First-principles data

| Crystal | Symmetry | System | Functional | Result | expt. |
|---|---|---|---|---|---|
| Na2Cr3Te2Se4 | C2/m | - | r²SCAN | site moments (Te) -0.19 μB; site moments (Se) -0.15 μB | - |
| AuZn6Ga | P-1 | - | r²SCAN | states at Fermi level with spin-orbit coupling 0.24 per eV per atom | - |
| Sr2CoInO5 | Cmc21 | - | r²SCAN | Neel temperature 90 K; mean field temperature 418 K; Curie Weiss temperature -392 K; magnon bandwidth 59 meV; fastest magnon speed 29 km/s | - |
| Cs2Li2NbTe4 | C222 | - | r2SCAN+rVV10 | computed whole band gap of the insulating spin 1.75 eV | - |
| FeHPO4 | Pnma | - | r2SCAN+U | volume 10.4 Å³/atom | - |
| Ca3Ni2Zn7 | R-3m | - | r²SCAN | wavelength (dip in reflectance) 610 nm; reflectance (dip in reflectance) 61 % | - |
| La2BC2 | I4/mmm | - | r²SCAN | wavelength (dip in reflectance) 560 nm; reflectance (dip in reflectance) 18 % | - |
| NiRh4CuIn2 | P4/mmm | - | r²SCAN | elastic constant (C11) 301 GPa; elastic constant (C12) 98.4 GPa; elastic constant (C13) 168 GPa; elastic constant (C33) 230 GPa; elastic constant (C44) 102 GPa; elastic constant (C66) 33.0 GPa | - |
| K3YSb2O6 | P-3m1 | - | r²SCAN | hole mass (in the ab plane) 1.3 m_e; hole mass (along c) 1.7 m_e | - |
| KPbVBr6 | P-31c | - | r2SCAN+U+rVV10 | electron mass (in the ab plane) 12 m_e; electron mass (along c) 48 m_e | - |
| Cs2LiCuH4 | Fddd | - | r²SCAN | electron density of states mass 0.69 m_e; effective density of conduction states at 300 K 1.4e+19 per cm³; distance to the next conduction band 0.90 eV; hole mass 1.7 m_e; hole density of states mass 2.9 m_e; effective density of valence states at 300 K 1.3e+20 per cm³ | - |
| CsMn2PuBr8 | R-3 | - | r2SCAN+U+rVV10 | volume 33.7 Å³/atom | - |
| AgSb4Se7 | P-3m1 | - | r2SCAN+rVV10 | nearest neighbours (Ag–Se) 2.77 Å; nearest neighbours (Sb–Se) 2.79 Å | - |
| CeYH2I4 | P-6m2 | - | r2SCAN+rVV10 | electrons per atom (filled shells, Ce 5d) 2.0; electrons per atom (filled shells, Ce 4f) 1.2; band centre from the valence band top (filled shells, Ce 4f) -0.32 eV; electrons per atom (filled shells, Y 4d) 1.9; electrons per atom (filled shells, H 1s) 1.2; band centre from the valence band top (filled shells, H 1s) -3.61 eV | - |
| CdIn2Se3S | P1 | - | HSE | computed least direct gap 1.98 eV; computed band gap with spin-orbit coupling 1.89 eV | - |
| Ba2In2Sb3 | C2/m | - | HSE | computed band gap with spin-orbit coupling 0.00 eV | - |
| La4NiIr2 | C2/m | Ir-193 Moessbauer spectrometry | r²SCAN | isomer shift against Ir metal (Ir) 3.19 mm/s | - |
| Hf3Co2NiGa3 | P-62m | - | r²SCAN | states at the Fermi level per eV per atom of its element (Hf 5d) 0.55; states at the Fermi level per eV per atom of its element (Co 3d) 0.60; states at the Fermi level per eV per atom of its element (Ni 3d) 0.36; states at the Fermi level per eV per atom of its element (Ga 4s) 0.014; states at the Fermi level per eV per atom of its element (Ga 4p) 0.34 | - |
| Sc6Sn2Si | P-62m | - | r²SCAN | resistivity times mean free path along worst axis 93.8 ×10⁻¹⁶ Ω m²; spin polarisation of current 77 % | - |
| V2RuGe | P21/m | - | r²SCAN | field gradient Vzz (Ru) -5.64 ×10²¹ V/m²; field gradient's asymmetry (Ru) 0.69; quadrupole coupling size (Ru) 62.7 MHz; highest NQR line (Ru) 17.5 MHz; field gradient Vzz (Ge) -3.02 ×10²¹ V/m²; field gradient's asymmetry (Ge) 0.71 | - |
| MgTa2(P2O7)3 | P21/c | - | r²SCAN | shear modulus 48.6 GPa; Young's modulus 102 GPa; Poisson ratio 0.05; density 3.76 g/cm³; hydrostatic bulk modulus 33.9 GPa; universal anisotropy index 0.83 | - |
| zinc oxide (ZnO) | P3m1 | - | r²SCAN | elastic constant (C11) 210 GPa; elastic constant (C12) 131 GPa; elastic constant (C13) 110 GPa; elastic constant (C33) 228 GPa; elastic constant (C44) 37.0 GPa; elastic constant (C14) 0.0 GPa | - |
| Cs3La2NpS6 | C2/m | - | r2SCAN+rVV10 | electrons per atom (filled shells, Np 5f) 4.2; band centre from the valence band top (filled shells, Np 5f) -0.24 eV; electrons per atom (filled shells, S 3p) 4.9; band centre from the valence band top (filled shells, S 3p) -2.57 eV | - |
| Rb4NaCe3O8 | R-3m | - | r2SCAN+U | electrons per atom (filled shells, O 2p) 4.9; band centre from the Fermi level (filled shells, O 2p) -3.38 eV | - |
| nitronium nitrate (N2O5) | P63/mmc | - | r2SCAN+rVV10 | shear modulus 11.2 GPa; Young's modulus 29.6 GPa; Poisson ratio 0.31; density 2.27 g/cm³; hydrostatic bulk modulus 25.3 GPa; universal anisotropy index 0.57 | density 2 g/cm³ (hexagonal, 291 K) |
| CaNi2(P2O7)2 | P1 | - | r2SCAN+U | bulk over shear modulus 1.79; longitudinal sound speed 5.93 km/s; transverse sound speed 3.36 km/s; mean sound speed 3.73 km/s; Debye temperature 488 K; minimum lattice thermal conductivity 1.4 W/(m K) | - |
| Rb2UBr6 | Fm-3m | - | HSE | sizes of the largest moments within atomic spheres (U) 1.93 μB | - |
| alpha-OsP4 | P21/c | - | r²SCAN | electrons per atom (filled shells, Os 5d) 7.2; band centre from the valence band top (filled shells, Os 5d) -2.53 eV; electrons per atom (filled shells, P 3p) 3.4; band centre from the valence band top (filled shells, P 3p) -4.75 eV | - |
| Y3In3PaSe8 | R-3m | - | r2SCAN+rVV10 | electron density of states mass 6.1 m_e; effective density of conduction states at 300 K 3.8e+20 per cm³; distance to the next conduction band of its spin 0.01 eV; hole density of states mass 15 m_e; effective density of valence states at 300 K 1.5e+21 per cm³; distance to the next valence band of its spin 0.21 eV | - |
| C8H6N6O5 | P-1 | - | r2SCAN+rVV10 | bulk modulus 14 GPa | - |
| NaPb2CrCl8 | P2/m | - | r2SCAN+U+rVV10 | sizes of spin moments (with spin-orbit coupling, Cr) 2.75 μB | - |
| CuInSn4 | C2/c | - | r²SCAN | absorption of a small sphere in water (400 to 700 nm) 6.8 μm²/μm³; absorption of a small sphere in water (700 to 1350 nm) 1.6 μm²/μm³ | - |